Calculated properties

Si (Fd-3m), ordered alloy with Sb on 1 of 16 Si sites, neutral Si15Sb cell of symmetry F-43m, in tension along [111], other stresses relaxed | r²SCAN | interatomic distance for the most elongated Si–Si neighbor pair under 0% tensile strain 2.369 Å | interatomic distance for the most elongated Si–Si neighbor pair under 1% tensile strain 2.382 Å | interatomic distance for the most elongated Si–Si neighbor pair under 2.5% tensile strain 2.404 Å | interatomic distance for the most elongated Si–Si neighbor pair under 5% tensile strain 2.446 Å | interatomic distance for the most elongated Si–Si neighbor pair under 7.5% tensile strain 2.499 Å | interatomic distance for the most elongated Si–Si neighbor pair under 10% tensile strain 2.563 Å
CoSi2 (Fm-3m), fluorite-type structure, under a constant hydrostatic pressure of 4 GPa, in shear on (001) along [110], other stresses relaxed, stress and strain counted from the hydrostatic state | r²SCAN (remark: the structure may change to another form before the highest stress; past the first instability in r2SCAN) | d(Si–Si) (most elongated Si–Si bond, shear strain γ = 14.9%) 2.864 Å | d(Si–Si) (most elongated Si–Si bond, shear strain γ = 15.8%) 2.881 Å | d(Si–Si) (most elongated Si–Si bond, shear strain γ = 16.6%) 2.896 Å | d(Si–Si) (most elongated Si–Si bond, shear strain γ = 17.5%) 2.906 Å | d(Si–Si) (most elongated Si–Si bond, shear strain γ = 21%) 2.938 Å | d(Si–Si) (most elongated Si–Si bond, shear strain γ = 24.5%) 2.966 Å